Calculated properties

Task: estimate the HSE06@PBE result for a sheet of Hf2ZrS2Se4 (+0.75% uniaxial strain in its plane, at right angles to a shortest lattice vector).
Answer: electron affinity 4.59 eV

Task: estimate the GGA-PBE result for a freestanding sheet of SeTeV.
Answer: electron affinity 5.04 eV

Task: estimate the PBE+U result for a freestanding sheet of MnBi₂Te₄ (manganese bismuth telluride) (in-plane εxx = εyy = +1.6%).
Answer: electron affinity 4.07 eV

Q: What does r²SCAN give for a freestanding sheet of BiGeScTe₄ (remark: doubtful)?
A: The electron affinity is 4.99 eV.

Q: What does GGA-PBE give for a freestanding sheet of nickel(II) iodide?
A: The electron affinity is 4.87 eV.

Q: What does GGA-PBEsol give for a freestanding sheet of aluminum monoselenide?
A: The electron affinity is 3.57 eV.

Task: estimate the RPBE result for a sheet of ZrSSe.
Answer: electron affinity 5.04 eV

Q: What does GGA-PBE give for a freestanding sheet of PtS₃SeSn (uniaxial ε = +6% along the shortest lattice translation) (remark: doubtful)?
A: The electron affinity is 5.08 eV.

Task: estimate the GGA-PBEsol result for a freestanding sheet of NbReS₂Te₂ (in-plane εxx = εyy = +3.6%) (remark: doubtful).
Answer: electron affinity 4.07 eV

Q: What does DFT-LDA give for a sheet of ZrSnS4?
A: The electron affinity is 6.49 eV.

Q: What does HSE give for a sheet of CdCl2 (+1% biaxial strain in its plane)?
A: The electron affinity is 3.44 eV.

Task: estimate the GGA-PBEsol result for a freestanding sheet of CdPbO₂ (cadmium lead oxide) (in-plane εxx = εyy = +2%).
Answer: electron affinity 2.42 eV

Task: estimate the GGA-PBE result for a freestanding sheet of cobalt(II) chloride.
Answer: electron affinity 5.92 eV

Q: What does r²SCAN give for a sheet of BiSbSe3 (-2% biaxial strain in its plane) (remark: doubtful)?
A: The electron affinity is 4.60 eV.

Q: What does MS2 give for a freestanding sheet of tin monoselenide (fixed GeSe cell)?
A: The electron affinity is 3.18 eV.

Task: estimate the DFT-LDA result for a freestanding sheet of ZnPbO₂ (zinc lead oxide) (remark: doubtful).
Answer: electron affinity 2.41 eV

Q: What does r2SCAN+rVV10 give for a freestanding sheet of InGaS₂ (indium gallium sulfide) (remark: doubtful)?
A: The electron affinity is 4.27 eV.

Task: estimate the PBE+D3(BJ) result for a freestanding sheet of cadmium(II) fluoride.
Answer: electron affinity 5.01 eV

Q: What does r2SCAN+SOC give for a freestanding sheet of MoO₆Te (fixed WMoO₆ cell) (remark: doubtful)?
A: The electron affinity is 7.78 eV.

Q: What does GGA-PBEsol give for a freestanding sheet of GeO₂Sn (uniaxial ε = +2.4% along the shortest lattice translation)?
A: The electron affinity is 2.59 eV.

Q: What does r²SCAN give for a freestanding sheet of germanium monoselenide (in-plane εxx = εyy = -3%)?
A: The electron affinity is 3.18 eV.

Q: What does GGA-PBEsol give for a freestanding sheet of Pt₃SSe₅ (fixed Sn₃SSe₅ cell) (remark: doubtful)?
A: The electron affinity is 4.64 eV.

Q: What does GGA-PBEsol give for a sheet of BiSbTe3 (+3% biaxial strain in its plane)?
A: The electron affinity is 4.84 eV.

Task: estimate the GGA-PBEsol result for a freestanding sheet of Hf₃SnS₈ (hafnium tin sulfide) (fixed SnPt₃S₈ cell).
Answer: electron affinity 6.27 eV